Simulation summary

Q: What does r2SCAN+rVV10 give for the band of the C-C stretch of CH3 bonded to C (mixed with the rock of CH3 bonded to C; the higher in wavenumber of 2 such; 2 modes per cell) at the reacting site after the step AsH2C(CH3)3(g) → AsHC(CH3)3* + H* (at two bonded surface atoms (bare Al and bare As)) on clean AlAs(110) slab (cell area 1.4 nm²) (remark: not checked against measurements; the product may have lower forms)?
A: The surface-normal component of the infrared intensity per cell is 0.9 km/mol.

Q: What does LAK on r2SCAN geometries give for an O atom (bonded to 2 In and 1 Ga; 2.30 Å from the defect) at an O vacancy holding one H (charge -1; as H on metal; the missing O was bonded to 1 In and 3 Ga; nearest metals In at 1.5 Å, Ga at 1.7 Å, Ga at 2.1 Å, Ga at 2.7 Å and Ga at 3.0 Å) in amorphous In-Ga oxide (In:Ga = 1:1) (remark: such values missed their lab check; a learned potential made the glass; metals trap two of the electrons, and in HSE06 such forms are almost never as stable as charge +1; includes a lasting rearrangement of the glass)?
A: The ¹⁷O quadrupole coupling constant (C_Q) is 3.80 MHz.

Task: estimate the ωB97M-V//ωB97X-D3(BJ) result for the bimolecular gas-phase exchange SiH(CH3)3 + SiH4 → SiH2(CH3)2 + SiH3CH3 (remark: not checked against measurements).
Answer: activation enthalpy at 298 K relative to the separated reactants on the singlet surface 287.6 kJ/mol

Task: estimate the HSE06 on r2SCAN+rVV10 geometries result for a free-standing (100) slab of polar orthorhombic (Pca21) Hf0.5Zr0.5O2 with 6 cation layers (P ∥ c, alternating Hf/Zr planes, 2 NH3(ads)/26 Å² on each face) (remark: not checked against measurements; sensitive to the arrangement of H).
Answer: difference in vacuum energy level, positively poled face minus negatively poled face -0.31 eV

Task: estimate the DFT-HSE06 result for a substitutional silicon impurity at the gallium site adjacent to a substitutional calcium impurity at the gallium site (Si_{Ga}–Ca_{Ga}) in monoclinic Ga2O3 (most favourable atomic arrangement for each defect charge) (remark: not checked against measurements).
Answer: relaxation volume of the defect with charge 0 7.7 Å³, dE_f/dε for biaxial strain in the (001) plane, tension positive, q = 0 -166 meV/% and formation energy change per unit tensile strain under [100] uniaxial stress, defect charge 0 -50 meV/%

Q: What does optB88-vdW//rev-vdW-DF2 give for Ni(iPr-amd)2 adsorbed on Ni/Si-terminated NiSi(111) precovered with 0.6 iPr-amd per nm² (1.54 nm² cell, iPr-amd: N,N'-diisopropylacetamidinate) (remark: the same calculation in rev-vdW-DF2 missed its lab check on clean surfaces; the surface itself rearranges; it binds differently on the clean surface)?
A: The change in adsorption energy relative to the clean surface (positive = weaker binding) is 0.96 eV.

Task: estimate the transition-state theory on r2SCAN+rVV10 result for the reaction Si-H + H2S → Si-SH + H2 of one molecule with one Si-H bond in amorphous SiC:H dielectric whose H atomic fraction is 42% (represented by Si40C44H60) (for one typical 1.48 Å Si–H bond, with the attacked Si bonded to 1 H, 1 C and 2 Si, and the leaving H to 1 Si) (remark: not checked against measurements; the glass is a bond-switching model; may be several orders of magnitude too high; no tunnelling or back reaction).
Answer: intrinsic rate constant at 25 °C with the molecule in place at the bond (log10 of the value in s⁻¹) -27.2 and reaction rate per bond at 25 °C in equilibrium with a gas reservoir at 1 bar (log10 of the value in s⁻¹) -37.4

Q: What does rev-vdW-DF2 give for CN adsorbed on the Al/Ru termination of RuAl(110)?
A: The nearest-neighbour C_ads–Ru_surf distance is 1.92 Å, the nearest-neighbour C_ads–Al_surf distance is 2.22 Å, the nearest-neighbour N_ads–Ru_surf distance is 2.08 Å, the nearest-neighbour N_ads–Al_surf distance is 2.29 Å and the d_C–N of the adsorbed species is 1.24 Å.

Q: What does r2SCAN+rVV10 give for the band of the umbrella of CH3 bonded to Si (3 modes per cell) at the reacting site after the step SiMe3(NMe2) → SiMe3* + NMe2* on bare InP(110) (1.5 nm² cell) (remark: the product may have lower forms)?
A: The ν̃_harm of the band's lowest-wavenumber component is 1232 cm-1, the ν̃_harm of the band's highest-wavenumber component is 1260 cm-1, the vibrational wavenumber (harmonic, probing field normal to the surface) is 1250 cm-1 and the harmonic wavenumber ν̃ probed by an in-plane electric field is 1236 cm-1.

Task: estimate the HISS result for the lithium interstitial adjacent to a substitutional carbon impurity at the oxygen site (Li_{i}–C_{O}) in alpha-quartz SiO2 (P3_221, trigonal) (spin state with total moment 1 μB for defect charge +2 and 2 μB for defect charge +1, metastable form of the defect at charge +2) (remark: one charge is never the lowest (negative U); it has rearranged away from the named sites; the pair isn't bound at some charges; one vibration describes it poorly; such values missed their lab check).
Answer: electron–phonon coupling strength (Huang–Rhys factor) in charge state +2, from the geometry of charge state +1 55, accepting-mode phonon energy ħΩ for charge state +2, along the +2/+1 configuration coordinate 27 meV, electron–phonon coupling strength (Huang–Rhys factor) in charge state +1, from the geometry of charge state +2 29, accepting-mode phonon energy ħΩ for charge state +1, along the +2/+1 configuration coordinate 31 meV and emission FWHM at 0 K for electron capture in charge state +2 0.54 eV

Q: What does RPBE//r2SCAN+rVV10 give for the removal of one surface atom as SiF3(g) on initially bare 4H-SiC(11-20), after adsorbing 22.4 F per nm² (1.07 nm² cell) (remark: not checked against measurements; a rebuilt layer, which a real surface needn't reach; an upper bound)?
A: The energy required for removal at the least strongly held site found, any ligands being taken from the surface is 2.24 eV.

Q: What does DFT-PBEsol give for Pca2₁ ZrO2 with 6.25% Lu on cation sites, compensated by vacancies on 1.56% of O sites (Zr30Lu2O63 SQS supercell, one configuration, matched to the polar phase's (001) plane at 0% biaxial strain, own lowest-energy orientation) (remark: not checked against measurements)?
A: The minimum pseudocubic lattice parameter is 5.061 Å, the intermediate edge length of the pseudocubic cell is 5.094 Å and the length of the longest pseudocubic cell edge is 5.261 Å.

Task: estimate the r2SCAN+rVV10 result for zinc blende ZnS doped with 8.33% Mg on the cation sites (fully relaxed, single Zn44Mg4S48 SQS) (remark: the same calculation in HSE06 missed its lab check).
Answer: calculated VBM–CBM gap (counting any defect levels) 2.79 eV

Task: estimate the LAK on r2SCAN geometries result for a Ga atom (bonded to 4 O; 3.09 Å from the defect) at an O vacancy (charge +2; the missing O was bonded to 3 Ga; nearest metals Ga at 2.2 Å, Ga at 2.4 Å, Ga at 2.5 Å, Ga at 2.5 Å and Ga at 2.8 Å) in amorphous Ga-Zn oxide (Ga:Zn = 5:1) (remark: such values missed their lab check; a learned potential made the glass; includes a lasting rearrangement of the glass).
Answer: ⁷¹Ga quadrupole coupling C_Q (eQV_zz/h) 13.9 MHz

Task: estimate the RPBE on rescaled r2SCAN geometries result for an extra B atom in amorphous Ti37Al27C36 (in one cell, at the highest saddle of the easiest endless path, with nearby atoms Al 2.01, Al 2.03, Al 2.20, Al 2.29, Ti 2.29 Å away, without zero-point energy) (remark: not checked against measurements; a most stable site has a host atom moved to another place, and a lower one may have been missed; for H in metallic glasses such barriers are mostly above the measured ones; a learned potential made the glass).
Answer: activation energy for diffusion 2.39 eV

Task: estimate the r2SCAN+rVV10//rev-vdW-DF2 result for the reaction O3* → O2* + O* on Ir(211) precovered with 1.8 CH2CHCH2 per nm² (1.09 nm² cell) (remark: not checked against measurements; a stray imaginary mode, so a lower structure may lie near; an adsorbed state may be short-lived; it may split as it lands).
Answer: Δ_rE for separately adsorbed species -2.95 eV

Q: What does DFT-r2SCAN give for m-phase HfO2 (P21/c) containing aluminum at 3.12% and phosphorus at 3.12% of all cations (fully relaxed, single Hf30AlPO64 SQS)?
A: The mean static relative permittivity at constant strain is 18.0, the lowest eigenvalue of the clamped static dielectric tensor is 15.4, the intermediate principal static κ at fixed strain is 18.8 and the highest principal static k value at fixed strain is 20.0.

Task: estimate the PBEsol (partly with r2SCAN force constants) + T-matrix and Boltzmann transport result for substitutional selenium (Se_{Si}) in Si-I (1 × 10²⁰ neutral defects per cubic centimeter) (remark: the same calculation in r2SCAN missed its lab check; rough, as its electronic state depends on the k-points; the force constants are rough; sensitive to a small gap between the defect's levels).
Answer: lattice thermal conductivity κ_L at 200 K 82.6 W/m·K, lattice thermal conductivity κ_L at 400 K 45.8 W/m·K and lattice thermal conductivity κ_L at 600 K 32.5 W/m·K

Task: estimate the binary-encounter-Bethe (BEB) theory on G0W0 levels//ωB97X-D3(BJ) result for gaseous AsCl2(NiPr2) (name: dichloro(diisopropylamino)arsine) (remark: not checked against measurements).
Answer: ionization rate constant K_iz for Maxwellian electrons at T_e = 2 eV 7e-16 m³/s, ionization rate constant K_iz for Maxwellian electrons at T_e = 3 eV 5.9e-15 m³/s, ionization rate constant K_iz for Maxwellian electrons at T_e = 5 eV 4e-14 m³/s and ionization rate constant K_iz for Maxwellian electrons at T_e = 10 eV 2.1e-13 m³/s

Task: estimate the r2SCAN ΔSCF on r2SCAN+rVV10 geometries result for a surface Ti atom (bonded to 7 Si, and to S of the adsorbate; 0.1 Å below the adsorbate-free surface's top heavy atom) beside adsorbed atomic S on TiSi2(001) (Strukturbericht C54, clean surface) (at a coverage of 0.64/nm²) (remark: its lab check passed, but had no case like this; the thin slab distorts; the surface is metastable, as it has a lower form).
Answer: Ti 2p3/2 CLS relative to the substrate component 0.49 eV, initial-state contribution to the Ti 2p3/2 core-level shift relative to the substrate peak 0.91 eV and final-state component of the Ti 2p3/2 CLS (referenced to the substrate line) -0.42 eV

Task: estimate the harmonic transition-state theory on RPBE//rev-vdW-DF2 result for SiClF3* → SiClF2* + F* on Si-terminated ZrSi2(021) (c < a < b) (remark: the saddle is mainly another motion than the bond's breaking; the reactant is unbound in this method, so this means little).
Answer: log10 of the forward rate coefficient in s⁻¹ at 200 °C 5.2, log10 of the forward rate coefficient in s⁻¹ at 300 °C 6.3 and log10 of the forward rate coefficient in s⁻¹ at 400 °C 7.1

Q: What does PW6B95-D3(BJ)//ωB97X-D3(BJ) give for the pre-reactive complex for the protonolysis reaction Pt(CH3O)(CH3)(CO)2 + CH3OH → Pt(CH3O)2(CO)2 + CH4 in the gas phase (spin multiplicity 1) (remark: not checked against measurements)?
A: The H − H(separated reactants) at 298 K is -31.5 kJ/mol.

Q: What does rev-vdW-DF2 give for chd adsorbed on Ru(0001) precovered with 3.1 Me-amd per nm² (1.59 nm² cell, Me-amd: N,N'-dimethylacetamidinate, chd: 1,3-cyclohexadiene) (remark: this method missed its lab check on clean surfaces; the clean surface's cell may differ in width; it binds differently on the clean surface)?
A: The change in adsorption energy relative to the clean surface (positive = weaker binding) is 2.04 eV.

Task: estimate the DFT-r2SCAN result for a Zn atom (bonded to 4 O; 3.41 Å from the defect) at an O vacancy (charge 0; the missing O was bonded to 1 In and 3 Zn; nearest metals Zn at 1.5 Å, Zn at 1.7 Å, Zn at 1.8 Å, In at 2.8 Å and In at 2.9 Å) in indium zinc oxide (amorphous, 1 In per 2 Zn) (remark: such values missed their lab check; a learned potential made the glass; the sign means little, as η is near 1).
Answer: electric quadrupole interaction constant C_Q(⁶⁷Zn) -11.2 MHz and EFG asymmetry parameter η 0.93

Q: What does rev-vdW-DF2 give for the reaction Co(tmeda)Cl2* → Co(CH3N(CH3)CH2CHN(CH3)CH3)Cl2* + H* on Si-terminated CoSi2(111) precovered with 6.1 I per nm² (1.49 nm² cell, tmeda: tetramethylethylenediamine) (remark: this method missed its lab check on clean surfaces' barriers; the barrier may be too high, as the path starts above the reactants' lowest state; the layer rearranges into a higher form than its reference, and a lower one may exist; the search may have missed a lower arrangement of the layer)?
A: The apparent activation energy relative to the gas-phase reactant is 1.94 eV.

Task: estimate the LDA on r2SCAN+rVV10 geometries result for a free-standing (111) slab of monoclinic (P21/c) HfO2 with 6 cation layers (clean film with 2 Y on the Hf sublattice and 1 O vacancy per cell (A = 49 Å²), Y in the second-outermost cation layer) (remark: the same calculation in r2SCAN+rVV10 missed its lab check).
Answer: E_seg (vs. film center, negative = favorable) -0.566 eV per Y

Task: estimate the ωB97M-V//r2SCAN+rVV10 result for C2H6 adsorbed on bare monoclinic HfO2(001) (coverage 0.95 per nm², intact) (remark: the surface is metastable, as it has a lower form).
Answer: E_slab+ads − E_slab − E_ads,free -0.40 eV

Q: What does PBEsol ΔSCF on r2SCAN+rVV10 geometries give for a C atom (in C2H6N; bonded to 3 H and N; one of 2 alike) of reacted SiH(NMe2)3 (split into C4H13N2Si (on Ga and N) and C2H6N (on Ga)) on pristine GaN(10-10) (at a coverage of 1.01/nm²) (remark: not checked against measurements; other products may be lower)?
A: The E_B(C 1s) − E_B(C 1s, C bonded to 3 H and N in gas-phase SiH(NMe2)3) is -1.01 eV.

Task: estimate the r2SCAN+rVV10 result for the band of the bend of OH bonded to two Zn (the lower in wavenumber of 2 such; one mode per cell) at the reacting site after the step O-H* + HfCl4 → O-HfCl3* + HCl on amorphous InGaZnO4 surface carrying 6.9 × 10¹⁴ OH/cm² (cell area 1.2 nm²) (remark: such values missed their lab check in r2SCAN+rVV10; one small patch, and a learned potential made the glass; the product may have lower forms).
Answer: ω_harm 575 cm-1 and harmonic band position after H → D exchange 430 cm-1

Q: What does transition-state theory on PBEsol with r2SCAN+rVV10's prefactor give for Mn/Au(111) (single adatom, B step, triangular microfacet) (remark: the same calculation in r2SCAN+rVV10 missed its lab check on barriers; the adatom is metastable, as it's lower once it enters or rearranges the surface)?
A: The hopping rate per path along the step edge, at its foot, at 25 °C is 2.9e+07 s⁻¹, the hopping rate per path along the step edge, at its foot, at 100 °C is 2.8e+08 s⁻¹, the hopping rate per path along the step edge, at its foot, at 250 °C is 3.7e+09 s⁻¹ and the hopping rate per path along the step edge, at its foot, at 400 °C is 1.5e+10 s⁻¹.

Task: estimate the PBEsol (partly with r2SCAN force constants) + T-matrix and Boltzmann transport result for a substitutional nickel impurity at the indium site (Ni_{In}) in cubic In2O3 (S6-symmetric In site, charge -1, 2 unpaired electrons, free-carrier scattering excluded, 1×10²⁰ defects cm⁻³) (remark: the same calculation in r2SCAN missed its lab check on dopants that give free carriers; the defect's scattering is probably a little low; leaves out scattering by the defect's spin or reorientation).
Answer: average rate of phonon scattering by defects at 0.5 THz from bond-stiffness changes alone 0.0055 ns⁻¹, average rate of phonon scattering by defects at 1 THz from bond-stiffness changes alone 0.087 ns⁻¹, average rate of phonon scattering by defects at 1.5 THz from bond-stiffness changes alone 0.46 ns⁻¹, average rate of phonon scattering by defects at 2 THz from bond-stiffness changes alone 1.5 ns⁻¹, average rate of phonon scattering by defects at 3 THz from bond-stiffness changes alone 17 ns⁻¹ and average rate of phonon scattering by defects at 4 THz from bond-stiffness changes alone 17 ns⁻¹

Task: estimate the DFT-r2SCAN result for an B atom occupying an Ta site in amorphous Ta4N (mean of the per-site values) (remark: a learned potential made the glass).
Answer: atoms-in-molecules (AIM) charge on B -1.13 e, B Bader volume 12.9 Å³, magnetic moment on B 0 Bohr magnetons and distance from B to its nearest neighbor 2.09 Å